Computed values

## SrGaN in P4/nmm, (100) surface, 13.2 Å film
HSE06 results
work function: 2.8 eV

## Hf4NbC5 in I4/m, (100) surface, 3.6 Å film
r²SCAN results
work function: 3.8 eV

## orthorhombic Nb₂B₃ (001) surface in Cmcm, #63, slab thickness = 4.7 Å
r²SCAN results
work function: 4.4 eV

## MgPtAs in F-43m, (110) surface, 8.6 Å film
PBEsol results
work function: 4.2 eV